Simulation summary

According to rev-vdW-DF2, C2H4 on unpassivated, bare Ru(0001) (molecular adsorbate, areal density 0.99 nm⁻²) has a shortest C(adsorbate)-Ru(surface) bond length of 2.19 Å.